Relaxed structures from a DFT study of a Si dangling bond (backed by three Si, a centre of the Pb family) near the interface of SiO2 on Si0.75Ge0.25(110) strained to Si

They can include metastable forms and reference structures, such as a clean host or a free molecule. Learned potentials proposed many of the starting structures, and made any amorphous part.

A reaction's end (Ge24H7O73Si128, charge -1), relaxed in HSE06:
232
Lattice="10.8886 0 0 0 11.5491 0 -0.1192 0.8476 31.2664" pbc="T T T"
Si 1.503 4.096 0.55
Si 1.498 0.324 0.645
Si 7.965 6.082 0.639
Si 7.932 2.165 0.66
Si 2.856 6.038 0.694
Si 1.463 7.903 0.659
Si 2.727 9.883 0.73
Si 2.898 2.208 0.79
Si 8.06 9.943 0.812
Si 6.621 0.225 0.869
Si 6.684 4.139 0.853
Si 6.708 8.036 0.855
Si -0.001 0.308 2.518
Si 9.492 2.207 2.474
Si 0.013 4.126 2.458
Si 9.49 6.028 2.472
Ge 0.009 7.956 2.575
Si 9.533 9.932 2.622
Si 4.02 6.052 2.725
Si 3.985 9.91 2.714
Si 5.34 0.254 2.798
Si 4.044 2.189 2.801
Ge 5.402 4.132 2.826
Ge 5.39 7.998 2.806
Si 8.155 2.2 4.476
Si 1.277 4.169 4.491
Si 8.199 6.051 4.5
Si 1.229 0.276 4.55
Si 6.779 0.297 4.627
Si 2.66 6.054 4.612
Si 1.291 7.949 4.618
Ge 8.18 9.911 4.606
Ge 2.605 2.207 4.654
Si 6.856 4.138 4.672
Si 6.821 7.95 4.682
Ge 2.638 9.908 4.651
Si 10.844 0.251 6.514
Ge 9.458 2.176 6.488
Ge 10.861 4.159 6.497
Si 4.075 6.051 6.51
Si 9.49 6.098 6.471
Si 5.453 0.265 6.568
Ge 4.071 2.217 6.599
Si 5.466 4.155 6.562
Si 5.429 7.979 6.578
Si 10.856 7.989 6.556
Si 4.078 9.906 6.573
Si 9.505 9.897 6.585
Ge 8.117 6.073 8.429
Ge 1.339 0.277 8.473
Si 6.783 0.275 8.496
Si 2.695 2.232 8.538
Si 8.116 2.199 8.473
Si 1.328 4.117 8.482
Si 6.766 4.112 8.498
Ge 2.71 6.062 8.478
Si 1.33 8.009 8.481
Si 6.74 8.017 8.531
Si 2.734 9.883 8.508
Si 8.138 9.909 8.5
Si -0.04 0.284 10.437
Si 9.48 2.199 10.395
Si -0.019 4.095 10.407
Si 4.066 6.1 10.435
Ge 9.54 6.077 10.405
Si 0.012 8.037 10.435
Si 9.506 9.914 10.412
Si 4.002 2.214 10.473
Ge 5.408 4.138 10.462
Si 5.421 7.999 10.484
Si 4.027 9.873 10.476
Ge 5.397 11.826 10.451
Si 8.128 2.208 12.323
Si 1.31 4.111 12.347
Si 2.672 2.199 12.401
Si 6.78 4.111 12.41
Ge 2.662 6.083 12.356
Ge 8.131 6.073 12.393
Si 1.296 8.04 12.412
Si 6.735 8.011 12.438
Si 2.699 9.915 12.421
Ge 8.157 9.913 12.386
Si 1.334 11.818 12.357
Si 6.77 11.85 12.406
Si 4.059 2.192 14.306
Ge 9.507 2.219 14.259
Si 5.416 4.102 14.317
Si -0.003 4.161 14.287
Ge 4.096 6.096 14.329
Si 9.536 6.086 14.312
Ge 0.014 11.784 14.347
Si 5.408 11.836 14.323
Si -0.029 8.005 14.366
Si 5.427 8.063 14.402
Si 4.018 9.939 14.394
Si 9.471 9.878 14.377
Si 1.466 4.111 16.12
Si 2.772 2.171 16.25
Si 6.75 4.129 16.232
Ge 8.098 6.09 16.213
Si 6.746 11.816 16.249
Ge 8.158 2.201 16.266
Si 2.712 6.06 16.255
Si 8.115 9.929 16.294
Ge 1.297 8.003 16.387
Si 6.7 8.055 16.394
Si 2.68 9.974 16.369
Si 1.302 11.889 16.355
Si 0.174 4.175 18.015
Si 9.658 2.306 18.131
Si 9.569 5.98 18.065
Si 4.136 2.218 18.186
Si 5.458 4.143 18.192
Si 4.019 6.002 18.194
Si 9.52 10.124 18.173
Si 5.439 11.815 18.211
Si 10.665 8.047 18.292
Si 5.258 7.973 18.359
Si 3.962 10.01 18.384
Si 0.198 11.983 18.47
H 1.311 1.402 18.888
H 3.285 2.251 19.405
O 8.637 2.777 19.354
O 1.079 4.238 19.411
O 8.641 5.526 19.36
O 6.407 4.155 19.547
O 3.078 5.96 19.548
O 8.517 10.164 19.504
O 6.403 11.755 19.548
O 6.078 7.696 19.787
O 3.072 10.319 19.753
O 0.51 11.033 19.849
Si 7.982 4.148 19.896
Si 1.896 5.242 20.374
Si 7.436 10.886 20.43
Si 0.353 7.852 20.571
Si 1.747 10.459 20.691
O 0.917 6.375 20.967
H 9.934 8.004 21.244
O 1.36 8.969 21.206
Si 6.137 8.213 21.306
O 6.687 9.728 21.285
O 8.252 4.13 21.47
O 8.089 11.906 21.506
O 2.509 4.427 21.619
O 4.671 8.245 22.01
O 1.925 11.367 22.022
O 7.019 7.235 22.276
O 3.084 2.038 22.579
O 4.946 3.92 22.552
Si 3.353 3.626 22.702
Si 8.711 4.587 22.92
Si 7.709 0.81 23.001
O 6.619 1.988 23.032
O 9.188 6.139 23.016
Si 2.066 0.936 23.171
O 9.938 3.686 23.436
Si 8.119 7.268 23.478
O 0.696 1.666 23.641
Si 6.083 3.394 23.589
Si 4.493 8.344 23.611
O 8.463 8.855 23.669
O 9.036 1.233 23.796
O 7.353 4.372 23.799
O 7.029 11.134 23.772
O 3.295 9.331 23.999
Si 10.199 2.273 24.175
O 2.935 4.018 24.23
O 4.113 6.881 24.209
H 0.474 9.517 24.155
O 5.877 8.88 24.271
Si 7.269 9.695 24.414
O 2.651 11.774 24.508
O 5.339 3.263 25.032
O 7.828 6.844 25.039
O 0.859 9.842 24.968
Si 2.425 10.248 25.003
Si 3.888 3.788 25.526
Si 3.595 6.692 25.733
O 10.115 2.537 25.782
O 1.997 6.942 25.842
O 7.633 9.938 25.969
O 10.273 7.122 26.142
O 9.029 4.868 26.336
O 3.992 5.222 26.272
Si 8.794 6.466 26.283
O 3.254 2.686 26.506
O 2.907 10.044 26.538
H 6.632 12.24 26.473
O 4.351 7.821 26.594
Si 0.799 7.058 26.915
Si 9.463 3.442 26.954
Si 6.787 10.881 26.99
O 5.357 10.207 27.218
Si 4.089 9.249 27.3
O 8.114 7.03 27.634
O 8.15 2.791 27.657
O 1.392 1.319 27.818
Si 2.662 2.301 27.942
O 0.896 5.803 27.912
O 1.006 8.329 27.877
O 10.495 3.618 28.19
O 7.509 10.916 28.433
O 9.891 12.043 28.579
O 2.187 3.654 28.698
O 9.694 9.447 28.738
O 3.763 1.522 28.838
Si 0.808 4.49 28.814
O 3.861 8.866 28.859
Si 7.476 3.356 29.018
O 7.405 4.952 28.952
Si 7.428 6.549 29.005
Si 0.563 12.132 28.985
O 5.951 2.856 29.109
O 5.917 7.126 29.104
Si 0.371 9.195 29.061
O 1.13 10.624 29.144
Si 8.947 10.834 29.106
Si 4.806 2.087 29.931
Si 4.768 7.976 29.867
O 8.322 2.918 30.34
O 8.313 6.991 30.301
O 0.685 1.332 30.415
O 0.567 4.862 30.371
O 0.502 8.522 30.522
O 3.785 6.978 30.678
O 8.84 10.923 30.708
O 5.508 0.926 30.805
O 3.988 3.064 30.924
O 5.517 8.992 30.871
H 3.558 10.752 30.861
H 5.59 5.025 31.003

A reaction's end (Ge24H7O73Si128, charge -1), relaxed in HSE06:
232
Lattice="10.8886 0 0 0 11.5491 0 -0.1192 0.8476 31.2664" pbc="T T T"
Si 1.498 0.327 0.645
Si 1.505 4.101 0.551
Si 7.965 6.088 0.636
Si 7.932 2.171 0.662
Si 2.859 6.044 0.688
Si 1.465 7.908 0.659
Si 2.729 9.887 0.731
Si 2.898 2.212 0.794
Si 8.062 9.947 0.81
Si 6.623 0.229 0.87
Si 6.684 4.145 0.854
Si 6.706 8.041 0.851
Si 0 0.309 2.519
Si 9.494 2.21 2.475
Si 0.015 4.129 2.461
Si 9.49 6.03 2.47
Ge 0.011 7.958 2.575
Si 9.534 9.933 2.621
Si 4.022 6.054 2.722
Si 3.987 9.912 2.715
Si 5.344 0.255 2.799
Si 4.047 2.19 2.802
Ge 5.404 4.133 2.828
Ge 5.392 8 2.805
Si 8.159 2.2 4.478
Si 1.28 4.168 4.494
Si 8.202 6.05 4.501
Si 1.232 0.276 4.552
Si 6.783 0.296 4.629
Si 2.664 6.053 4.611
Si 1.294 7.948 4.618
Ge 8.184 9.91 4.608
Ge 2.608 2.206 4.656
Si 6.859 4.137 4.675
Si 6.824 7.949 4.681
Ge 2.641 9.908 4.653
Si 10.85 0.248 6.519
Ge 9.464 2.174 6.49
Ge -0.021 4.157 6.502
Si 4.079 6.048 6.51
Si 9.495 6.095 6.471
Si 5.458 0.262 6.571
Ge 4.075 2.214 6.6
Si 5.47 4.152 6.566
Si 5.433 7.976 6.578
Si 10.861 7.986 6.557
Si 4.083 9.903 6.575
Si 9.51 9.894 6.587
Ge 8.123 6.067 8.43
Ge 1.345 0.271 8.479
Si 6.789 0.27 8.5
Si 2.702 2.226 8.542
Si 8.122 2.194 8.475
Si 1.334 4.111 8.488
Si 6.771 4.107 8.502
Ge 2.717 6.056 8.481
Si 1.336 8.003 8.482
Si 6.746 8.012 8.531
Si 2.74 9.877 8.511
Si 8.144 9.903 8.502
Si 9.487 2.192 10.396
Si -0.011 4.087 10.416
Si 4.077 6.092 10.439
Ge 9.545 6.067 10.406
Si 0.019 8.027 10.437
Si 9.512 9.905 10.417
Si -0.036 11.825 10.444
Si 4.007 2.207 10.477
Ge 5.416 4.129 10.47
Si 5.432 7.992 10.486
Si 4.036 9.865 10.479
Ge 5.404 11.82 10.457
Si 8.134 2.197 12.323
Si 2.683 2.19 12.408
Si 1.321 4.1 12.355
Si 6.781 4.095 12.425
Ge 2.675 6.069 12.361
Ge 8.138 6.054 12.395
Si 1.309 8.028 12.411
Si 6.746 7.997 12.442
Si 2.709 9.907 12.425
Ge 8.164 9.907 12.392
Si 1.347 11.811 12.359
Si 6.774 11.842 12.415
Ge 9.528 2.218 14.248
Si 4.038 2.174 14.333
Si 5.423 4.062 14.34
Si 0.025 4.15 14.308
Ge 4.102 6.064 14.341
Si 9.541 6.061 14.314
Si 5.417 11.842 14.337
Si -0.029 7.985 14.354
Si 5.419 8.04 14.393
Si 4.033 9.932 14.394
Si 9.492 9.873 14.379
Ge 0.033 11.788 14.356
Si 1.493 4.068 16.152
Ge 8.061 6.049 16.182
Si 8.06 9.923 16.244
Ge 8.192 2.192 16.255
Si 6.723 4.082 16.283
Si 2.722 6.032 16.274
Si 6.727 11.835 16.287
Si 1.394 11.89 16.328
Si 2.87 2.177 16.366
Ge 1.309 7.979 16.36
Si 6.691 8.025 16.379
Si 2.707 9.936 16.379
Si 0.196 4.203 18.048
Si 9.511 5.937 18.032
Si 9.402 9.988 18.14
Si 9.675 2.331 18.153
Si 5.385 3.993 18.227
Si 4.066 5.951 18.188
Si 10.647 7.983 18.237
Si -0.022 11.816 18.225
Si 5.377 11.913 18.226
Si 5.271 7.948 18.345
Si 4.013 10.006 18.373
Si 3.906 2.19 18.498
O 8.613 2.746 19.344
O 8.595 5.491 19.334
O 1.022 4.387 19.476
O 8.517 10.15 19.527
O 6.402 11.762 19.528
O 6.373 4.087 19.569
O 3.135 5.97 19.553
O 0.835 11.542 19.603
O 6.096 7.691 19.776
O 3.112 10.239 19.759
Si 7.945 4.116 19.896
Si 1.928 5.351 20.407
Si 7.404 10.891 20.424
Si 0.286 7.928 20.511
Si 1.764 10.643 20.565
H 0.228 2.532 20.945
O 1.052 6.576 20.993
O 1.055 9.263 21.025
H 10.628 1.982 21.053
H 9.854 7.936 21.172
Si 6.127 8.208 21.296
O 6.657 9.732 21.279
O 8.272 4.116 21.461
O 8.077 11.904 21.497
O 2.483 4.522 21.671
O 4.658 8.222 21.996
O 1.919 11.46 21.953
O 7.013 7.24 22.272
O 3.068 2.104 22.587
O 4.941 3.963 22.56
Si 3.345 3.689 22.716
Si 8.715 4.592 22.912
Si 7.699 0.827 22.989
O 6.609 2.006 23.016
O 9.186 6.148 22.998
Si 2.068 0.978 23.151
O 9.943 3.707 23.455
Si 8.118 7.275 23.469
Si 6.077 3.412 23.581
Si 4.481 8.338 23.596
O 0.702 1.671 23.686
O 8.451 8.866 23.655
O 9.035 1.255 23.768
O 7.354 4.384 23.787
O 7.027 11.152 23.769
O 3.263 9.308 23.967
H 0.428 9.611 24.145
Si 10.196 2.286 24.182
O 4.123 6.877 24.212
O 5.859 8.902 24.25
O 2.941 4.06 24.254
Si 7.256 9.706 24.4
O 2.679 11.767 24.449
O 5.344 3.273 25.03
O 7.837 6.853 25.032
O 0.851 9.875 24.962
Si 2.424 10.254 24.971
Si 3.9 3.805 25.538
Si 3.608 6.699 25.739
O 10.094 2.535 25.789
O 2.009 6.942 25.85
O 7.62 9.937 25.957
O 10.281 7.127 26.14
O 9.028 4.876 26.338
O 4.017 5.236 26.293
Si 8.799 6.474 26.28
O 3.264 2.698 26.511
O 2.911 10.052 26.505
H 6.656 12.253 26.467
O 4.364 7.84 26.585
Si 0.806 7.062 26.916
Si 9.455 3.449 26.958
Si 6.79 10.891 26.982
O 5.35 10.24 27.209
Si 4.091 9.269 27.285
O 8.115 7.04 27.63
O 8.142 2.802 27.662
O 1.394 1.328 27.815
Si 2.664 2.31 27.944
O 0.894 5.81 27.918
O 1.014 8.337 27.874
O 10.492 3.625 28.191
O 7.513 10.912 28.425
O 9.893 12.048 28.577
O 2.185 3.661 28.699
O 9.701 9.451 28.734
O 3.761 1.527 28.842
Si 0.805 4.495 28.816
O 3.863 8.884 28.846
Si 7.47 3.368 29.022
O 7.399 4.963 28.952
Si 7.426 6.561 29
Si 0.566 12.138 28.982
O 5.946 2.866 29.114
O 5.917 7.141 29.097
Si 0.378 9.201 29.057
O 1.135 10.631 29.139
Si 8.95 10.835 29.102
Si 4.804 2.092 29.935
Si 4.765 7.992 29.857
O 8.319 2.93 30.341
O 8.312 7 30.298
O 0.686 1.335 30.414
O 0.565 4.864 30.374
O 0.508 8.529 30.519
O 3.78 6.992 30.666
O 8.839 10.924 30.704
O 5.509 0.932 30.807
O 3.987 3.069 30.928
O 5.514 9.002 30.867
H 3.559 10.757 30.862
H 5.588 5.029 31.007
